Computed values

Ba2LaRuS2O4 [I4/mmm] was studied in HSE06 (remark: not the ground state; doubtful: it includes the strain energy of another functional's geometry), where its ΔHf equals -2.01 eV per atom.